| compound | space group | functional | lowest zone-centre optic mode frequency (negative when imaginary) [cm-1] |
|---|---|---|---|
| cubic Ag₃VTe₄ | P-43m | HISS | 34.31 |